Computed values

* Y,V-codoped polar orthorhombic ZrO2 (Pca2₁) with 6.25% Y and 6.25% V on the cation sites, zero external stress, single Zr28Y2V2O64 SQS cell, concerted ferroelectric switching by O migration across the cation layers via Pbcm: r2SCAN+rVV10 (remark: this method missed its lab check; real films switch at far lower fields) forward intrinsic coercive field (maximum-slope estimate from the switching path) 9.5 MV/cm, homogeneous-switching coercive field from the path's steepest slope, backward 8.1 MV/cm
* wurtzite-structure ZnO with 8.33% of its cation sites occupied by Ca, (0001) film, +3% biaxial strain, Zn44Ca4O48 SQS cell, homogeneous polarization switching via the h-BN-like structure: DFT-LDA (remark: the same calculation in r2SCAN+rVV10 missed its lab check; real films switch at far lower fields) forward intrinsic coercive field (maximum-slope estimate from the switching path) 15.0 MV/cm, homogeneous-switching coercive field from the path's steepest slope, backward 15.0 MV/cm
* polar orthorhombic (Pca21) HfO2 with S on 1.56% of the anion sites, stress-free, Hf32O63S cell, uniform polarization reversal with oxygen crossing the cation planes, through Pbcm: r2SCAN+rVV10 (remark: this method missed its lab check; real films switch at far lower fields) forward intrinsic coercive field (maximum-slope estimate from the switching path) 16.1 MV/cm, homogeneous-switching coercive field from the path's steepest slope, backward 16.1 MV/cm
* Pca2₁ Hf0.5Zr0.5O2 with 6.25% Sn on the cation sites, (111)-oriented film at 0% epitaxial strain, biaxial, one Hf15Zr15Sn2O64 special quasirandom structure, uniform switching through the t-phase: DFT (r2SCAN) (remark: the same calculation in r2SCAN+rVV10 missed its lab check; real films switch at far lower fields) forward intrinsic coercive field (maximum-slope estimate from the switching path) 15.1 MV/cm, homogeneous-switching coercive field from the path's steepest slope, backward 14.4 MV/cm
* polar orthorhombic (Pca21) Hf0.5Zr0.5O2 with Sr on 3.12% of the cation sites and compensating vacancies on 1.56% of the O sites, biaxially strained (0%) (001) film, single Zr16Hf15SrO63 SQS, coherent polarization reversal by exchange of the polar and nonpolar spacer layers: DFT (PBEsol) (remark: the same calculation in r2SCAN+rVV10 missed its lab check; real films switch at far lower fields) forward intrinsic coercive field (maximum-slope estimate from the switching path) 11.4 MV/cm, homogeneous-switching coercive field from the path's steepest slope, backward 9.5 MV/cm
* Pca2_1 HfO2:(Y,Gd) with 6.25% Y and 6.25% Gd on the cation sublattice and 3.12% charge-compensating V_O on the O sublattice, zero external stress, single Hf28Y2Gd2O62 SQS cell, concerted ferroelectric switching by O migration across the cation layers via Pbcm: DFT (PBEsol) (remark: the same calculation in r2SCAN+rVV10 missed its lab check; real films switch at far lower fields) forward intrinsic coercive field (maximum-slope estimate from the switching path) 23.3 MV/cm, homogeneous-switching coercive field from the path's steepest slope, backward 29.4 MV/cm
* Ba,Ta-codoped polar orthorhombic HfO2 (Pca2₁) with 6.25% Ba and 12.5% Ta on the cation sites, zero external stress, single Hf26Ta4Ba2O64 SQS cell, concerted ferroelectric switching by O migration across the cation layers via Pbcm: r2SCAN+rVV10 (remark: this method missed its lab check; real films switch at far lower fields) forward intrinsic coercive field (maximum-slope estimate from the switching path) 14.5 MV/cm, homogeneous-switching coercive field from the path's steepest slope, backward 16.5 MV/cm
* polar orthorhombic (Pca21) Hf0.5Zr0.5O2, (011) film at 0% biaxial strain, one quasi-random Hf16Zr16O64 cell, uniform polarization reversal with oxygen crossing the cation planes, through Pbcm: DFT-LDA (remark: the same calculation in r2SCAN+rVV10 missed its lab check; real films switch at far lower fields) forward intrinsic coercive field (maximum-slope estimate from the switching path) 16.6 MV/cm, homogeneous-switching coercive field from the path's steepest slope, backward 16.9 MV/cm
* Mg/Ti co-substituted wurtzite GaN with cation-site fractions of 16.7% Mg and 16.7% Ti, (0001) film, +2% biaxial strain, Ga32Mg8Ti8N48 SQS cell, homogeneous polarization switching via the h-BN-like structure: r2SCAN+rVV10 (remark: this method missed its lab check; real films switch at far lower fields) forward intrinsic coercive field (maximum-slope estimate from the switching path) 21.3 MV/cm, homogeneous-switching coercive field from the path's steepest slope, backward 21.4 MV/cm
* polar orthorhombic (Pca21) HfO2 with Y on 6.25% of the cation sites and compensating vacancies on 1.56% of the O sites, (001) layer under equibiaxial strain of -2%, one Hf30Y2O63 special quasi-random cell, domain-wall-free switching through Pbcm with oxygen displaced across the cation layers: r2SCAN+rVV10 (remark: this method missed its lab check; real films switch at far lower fields) forward intrinsic coercive field (maximum-slope estimate from the switching path) 21.2 MV/cm, homogeneous-switching coercive field from the path's steepest slope, backward 21.3 MV/cm
* polar orthorhombic (Pca21) Hf0.5Zr0.5O2 with Gd on 12.5% of the cation sites and compensating vacancies on 3.12% of the O sites, (001) film at +2% biaxial strain, one quasi-random Hf14Zr14Gd4O62 cell, uniform polarization reversal with oxygen crossing the cation planes, through Pbcm: DFT-LDA (remark: the same calculation in r2SCAN+rVV10 missed its lab check; real films switch at far lower fields) forward intrinsic coercive field (maximum-slope estimate from the switching path) 17.7 MV/cm, homogeneous-switching coercive field from the path's steepest slope, backward 27.1 MV/cm
* AlN:P (wurtzite, 2.08% of anion sites substituted), homogeneous ferroelectric switching via the layered hexagonal (h-BN-like) state, Al48PN47 supercell, zero external stress: DFT (r2SCAN) (remark: the same calculation in r2SCAN+rVV10 missed its lab check; real films switch at far lower fields) forward intrinsic coercive field (maximum-slope estimate from the switching path) 33.1 MV/cm, homogeneous-switching coercive field from the path's steepest slope, backward 32.9 MV/cm